First-principles data

HSE06 predicts that interstitial Mg in rhombohedral BaTiO3 in R3m (remark: this charge state isn't settled) has a minimum Mg–O interatomic distance in charge state +2 of 1.93 Å and a minimum Mg–O interatomic distance in charge state +1 of 1.93 Å.